DFT results

[r²SCAN] BaIn₂SiGe (space group I4mm), neutral point defect Ba_In, simulation box of 25 atoms: DOS within ~0.4 eV of EF = 0.374 states/eV per atom